Calculated properties

Task: estimate the r2SCAN meta-GGA result for the 10 O atoms (those within 4 Å of the defect) at interstitial H (charge -1; as H on metal; nearest metals Zn at 1.6 Å, In at 1.8 Å, In at 3.4 Å, In at 3.4 Å and Zn at 3.4 Å) in amorphous InGaZnO4 quenched at 3 K/ps (remark: not checked against measurements; a learned potential made the glass; usually not the lowest form at this charge; includes a lasting rearrangement of the glass; without the cell's charged background, about 0.2 eV higher per unit of positive charge).
Answer: average initial-state O 1s core-level binding energy shift relative to the same atoms in the defect-free structure -0.10 eV

Task: estimate the RPBE at r2SCAN's lattice result for a pair made of P incorporated on the Si sublattice and F incorporated on the O sublattice in α-quartz SiO2 (charge 0, C1 symmetry, local vibrational mode: the highest of 3, mostly of atoms other than the defect's P and F, in a phonon gap) (remark: its lab check passed, but had no case like this).
Answer: harmonic vibrational frequency 922 cm^-1